{"formula": "rhombohedral ScRbTe2", "sg": "R-3m", "xc": "RPA@r²SCAN", "remark": "doubtful: it includes the strain energy of another functional's geometry", "formation energy [eV/atom]": -1.5}
{"formula": "triclinic TaVS4", "sg": "P-1", "xc": "PBEsol", "formation energy [eV/atom]": -0.9}
{"formula": "monoclinic Zr2Ta2S6TeSe", "sg": "Cm", "xc": "r2SCAN", "formation energy [eV/atom]": -1.3}
{"formula": "K4In4As3P", "sg": "P1", "xc": "HSE06", "formation energy [eV/atom]": -0.5}
{"formula": "orthorhombic FeMnGe", "sg": "Pmmn", "xc": "PBEsol", "formation energy [eV/atom]": -0.1}
{"formula": "tetragonal AlPt5Ti4", "sg": "P4/mmm", "xc": "SG4", "remark": "doubtful: it includes the strain energy of another functional's geometry", "formation energy [eV/atom]": -0.9}
{"formula": "cubic CuPdPtNi", "sg": "F-43m", "xc": "r2SCAN", "formation energy [eV/atom]": -0.1}
{"formula": "tetragonal GaIr4La2Si3", "sg": "P-4m2", "xc": "SevenNet-0 (machine-learned potential)", "formation energy [eV/atom]": -1.0}